DFT results

r2SCAN meta-GGA gives PbSr₂Ge₂ (space group Cmmm) a mean Bader charge on strontium atoms of 1.35 e, a mean Bader charge on lead atoms of -0.85 e and a mean Bader charge on germanium atoms of -0.92 e.
r2SCAN meta-GGA predicts that ZnIr₂Hf₃ (space group P4/mmm) has a 400–700 nm absorption cross section per volume of a sphere in water in the small-particle limit of 17 μm²/μm³ and a 700–1350 nm absorption cross section per volume of a sphere in water in the small-particle limit of 5.0 μm²/μm³.
r²SCAN+rVV10 gives C₂₂H₃₂N₂O₁₁ (space group P1) an elastic modulus c11 of 31.1 GPa, an elastic modulus c12 of 14.3 GPa, an elastic modulus c13 of 9.9 GPa, an elastic modulus c22 of 16.0 GPa, an elastic modulus c23 of 9.2 GPa and an elastic modulus c33 of 23.7 GPa.
r2SCAN meta-GGA gives Ag3Sb3O6(PO4)2 (space group P21/c) a bulk modulus K of 116 GPa.
r2SCAN meta-GGA gives the 119Sn Mössbauer spectrum of Mg2Ag3Sn (space group P2/m) a Sn isomer shift relative to CaSnO₃ or SnO₂ of 2.22 mm/s, a quadrupolar splitting for Sn of -0.54 mm/s, a V_zz at the Sn nucleus of 5.79 ×10²¹ V/m² and an asymmetry parameter of the electric field gradient at Sn of 0.93.
r²SCAN+U predicts that CoMnCr2O6 (space group R3) has a conduction-band effective mass of 9.80 m₀.
r²SCAN+U predicts that CaMn₂P₄O₁₄ (space group P1) has an atomic volume of 12.1 Å³/atom.
r²SCAN+rVV10 gives Bi₂Al₂Y₅ (space group Cmce) an abs(C_Q) for Bi of 47.1 MHz and a highest nuclear quadrupole resonance frequency of bismuth of 7.85 MHz.
r²SCAN+rVV10 shifted to the HSE06 gap gives TcNaCsI₆ (space group P312) a RI at 589 nm (polarization ⊥ c) of 2.50 and a n (E ∥ c, λ = 589 nm) of 2.33.
r²SCAN+rVV10 predicts that Cu2ZnSnTe3Se (space group Cm) has a bulk modulus K of 57 GPa.
r2SCAN meta-GGA predicts that Nb₃Ag₂TeS₆ (space group Amm2) has a reflectivity at 450 nm of 43 %, a reflectivity at 550 nm of 37 %, a reflectivity at 633 nm of 38 % and a reflectivity at 650 nm of 38 %.
r²SCAN+rVV10 gives C₁₆H₁₄O₄S (space group P1̄) a 3p orbital population per S atom (occupied states) of 3.7 and an occupied S 3p band center relative to the valence band maximum of -3.36 eV.
r²SCAN+U+rVV10 gives KUVCl6 (space group P-31c) a fully spin-polarised energy range at the top of the valence band of 3.89 eV and an E_CBM(opposite spin) − E_CBM of 0.57 eV.
r2SCAN meta-GGA gives Sn₂RhSr₃ (space group Pnma) a density of states at the Fermi level of 0.52 per eV per atom.
r2SCAN meta-GGA gives the 193Ir Mössbauer spectrum of Al₂IrRhMn₂Ti₂ (space group P4̄m2) an Ir isomer shift relative to Ir metal of 1.27 mm/s.
r²SCAN+rVV10 predicts that C₂₈H₄₀O₂ (space group P1̄) has a m*_DOS (electrons) of 8.2 m₀, an effective density of states in the conduction band at 300 K of 5.9e+20 cm⁻³, an energy separation to the next conduction band of 2.49 eV, a hole mass of 16 m₀, a hole density-of-states effective mass of 12 m₀ and an effective density of states in the valence band at 300 K of 1.1e+21 cm⁻³.
r²SCAN+U predicts that AgMn₃B₄O₁₂ (space group R32) has an atomic volume of 9.6 Å³/atom.
r2SCAN meta-GGA gives SnHf₂La (space group Cmcm) a bulk modulus K of 74 GPa.
r2SCAN meta-GGA gives Al₂Rh₃Hf (space group P4/mmm) an average QTAIM atomic volume of Hf of 13.0 Å3, an average QTAIM atomic volume of Rh of 21.1 Å3 and an average QTAIM atomic volume of Al of 5.3 Å3.
r2SCAN meta-GGA predicts that HfMgLa₂O₆ (space group R3̄) has a 5d orbital population per La atom (occupied states) of 1.2, an occupied La 5d band center relative to the valence band maximum of -2.27 eV, a 4f orbital population per La atom (occupied states) of 0.2, an occupied La 4f band center relative to the valence band maximum of -1.41 eV, a 5d orbital population per Hf atom (occupied states) of 1.7 and an occupied Hf 5d band center relative to the valence band maximum of -2.74 eV.
r2SCAN meta-GGA predicts that CoFeCrSi (space group F4̄3m) has a heat of formation of -0.17 eV/atom.
r2SCAN meta-GGA predicts that InAgAs₂O₇ (space group C2/c) has a 4s orbital population per As atom (occupied states) of 0.5, an occupied As 4s band center relative to the valence band maximum of -9.80 eV, a 4p orbital population per As atom (occupied states) of 1.2, an occupied As 4p band center relative to the valence band maximum of -5.91 eV, a 2p orbital population per O atom (occupied states) of 4.9 and an occupied O 2p band center relative to the valence band maximum of -3.64 eV.
r²SCAN+rVV10 gives C₁₅H₁₀O₆Zn (space group P2/c) a ΔE_hull of 181 meV per atom, a cohesion energy of 5.35 eV/atom and a density ρ of 1.90 g/cm3.
HSE06 hybrid DFT gives W₂V₃O₁₂ (space group Pbcn) a computed band gap of 0.00 eV.
HSE06 hybrid DFT gives CuP4S3Br (space group Cmce) a computed band gap of 2.66 eV.
r²SCAN+rVV10 predicts that C₁₈H₁₂B₂O₄ (space group P2₁2₁2) has an atomic volume of 9.7 Å³/atom.
r2SCAN meta-GGA gives CrCo2InC (space group P4/mmm) an atomic volume of 11.8 Å³/atom.
r2SCAN meta-GGA predicts that β-YF₃ has a V_zz at the Y nucleus of 6.89 ×10²¹ V/m² and an asymmetry parameter of the electric field gradient at Y of 0.50.
r2SCAN meta-GGA gives SnZn₅La₂ (space group Cmcm) a V_zz at the Sn nucleus of -7.93 ×10²¹ V/m² and an asymmetry parameter of the electric field gradient at Sn of 0.34.
r²SCAN+rVV10 gives RbAg2TaS4 (space group Ama2) a m*_DOS (electrons) of 3.0 m₀, an effective density of states in the conduction band at 300 K of 1.3e+20 cm⁻³, an energy separation to the next conduction band of 0.00 eV, a hole mass of 1.9 m₀, a hole density-of-states effective mass of 5.3 m₀ and an effective density of states in the valence band at 300 K of 3.1e+20 cm⁻³.
r²SCAN + spin-orbit coupling predicts that BiAsO₃ (space group P2₁/c) has a magnitude of the valence-band spin splitting of 0.00 meV, a spin-splitting coefficient α_VB of 0.00 eV Å, a conduction-band spin splitting Δ_c of 0.00 meV and a conduction-band spin-splitting constant α of 0.00 eV Å.
r²SCAN+rVV10 shifted to the HSE06 gap gives MgTe₂ (space group Pnnm) a computed absorption onset energy minus bandgap of 0.42 eV, a lowest photon energy with direct absorption coefficient α_dir ≥ 10 μm⁻¹ of 2.28 eV, a direct absorption coefficient at 589 nm of 3.5 per μm and an ideal solar cell efficiency for a 0.5 μm thick absorber with direct absorption only of 24.5 %.